DFT results

RuAl (Pm-3m), unsupported 1.04-nm-thick nanosheet with (100) faces, made, 7 atomic layers, both faces Al-terminated, with 5.6 Cl atoms/nm² adsorbed in an ordered layer on the top face by RPBE on rescaled r2SCAN geometries (remark: not checked against measurements) -> adsorption energy per Cl atom (against ½ Cl2, negative if bound, without zero-point energy) -2.22 eV